Simulation summary

r2SCAN+rVV10//rev-vdW-DF2 predicts that the reaction chd* → cyclo[CH2CHCHCHCHCH]* + H* on Ru(0001) precovered with 3.1 Me-amd per nm² (1.59 nm² cell, Me-amd: N,N'-dimethylacetamidinate, chd: 1,3-cyclohexadiene) (remark: the same calculation in rev-vdW-DF2 missed its lab check on clean surfaces' barriers; any barrier to entering the layer is left out) has an Ea,app (from the gas-phase reactant) of -0.31 eV.